Calculated properties

| crystal | symmetry | case | method | remark | highest power factor normalised by the relaxation time at 300 K [×10¹⁰ W/(m K² s)] | highest power factor normalised by the relaxation time at 600 K [×10¹⁰ W/(m K² s)] | highest power factor normalised by the relaxation time at 900 K [×10¹⁰ W/(m K² s)] |
|---|---|---|---|---|---|---|---|
| monoclinic BiGaRh2S6 | P21/m, No. 11 | electron transport | r2SCAN+SOC | The undoped crystal's own electrons and holes change the coefficient by 10 μV/K or more up to 10¹⁸ per cm³ at 600 K and up to 10¹⁹ at 900 K, and the second set's often at heavier doping and lower temperature too. Those values hang on the gap, and on giving electrons and holes the same relaxation time. r2SCAN usually makes a gap too narrow. HSE06 gives these bands a gap of 1.55 eV | 11 | 18 | 22 |